First-principles data

With HISS+SOC, we obtain for Cs4TlI3Cl2 [P1, no. 1] (remark: doubtful: it includes the strain energy of another functional's geometry) an energy of mixing from Cs4TlCl5 and Cs4TlI5 in the I4 structure of 12.67 meV/atom.
Calculations on Cs4TlICl4 [I4/m, no. 87] with hybrid DFT (HSE06) (remark: doubtful: it includes the strain energy of another functional's geometry) yield an energy of mixing from Cs4TlCl5 and Cs4TlI5 in the I4 structure of 15.74 meV/atom.